Formula  Case  Method  Remark  Result
Ti substituting for Al at the Σ5 (310)[001] symmetric tilt grain boundary in L12 Al3Sc  substituting on the most open Al site, one solute atom per 1.06 nm²  DFT-r2SCAN  not checked against measurements  segregation energy from a substitutional site in bulk Al3Sc (negative if bound) 0.10 eV
P substituting for Al at the Al3Sc(111)/N-terminated TiN(111) coincidence interface  substitutional at the most loosely packed Al site, 0.87 nm² per solute, 1:4 supercell matching, rotation 0°, in-plane strain in TiN of -3.4% and -3.4%  DFT-r2SCAN  not checked against measurements; an idealized interface, with no sites tried inside the TiN  segregation energy from a substitutional site in bulk Al3Sc (negative if bound) -0.34 eV
substitutional S on Al sites at the Al3Sc(111)/TaN(0001) interface (WC-type TaN, Ta-terminated)  one solute per 0.87 nm² of interface, lattice-matched at 1:4 surface cells with a 0° twist, mismatch strain of -1.6% and -1.6% taken up by TaN  RPBE  not checked against measurements; an idealized interface, with no sites tried inside the TaN  segregation energy from a substitutional site in bulk Al3Sc (negative if bound) (most stable site) -0.25 eV
Sc substituting for Al at the coincidence interface of Al3Sc(111) with Si-terminated 3C-SiC(111)  one antisite atom per 1.16 nm², matched at 4:13 surface cells, rotated by 13.9°, SiC strained by 4.1% and 4.1%  DFT-r2SCAN  not checked against measurements; an idealized interface, with no sites tried inside the SiC  segregation energy from a substitutional site in bulk Al3Sc (negative if bound) (most stable site) -1.88 eV